Simulation summary

Ba3RhIn2 in C2/c by r2SCAN => density of states at the Fermi energy 0.63 per eV per atom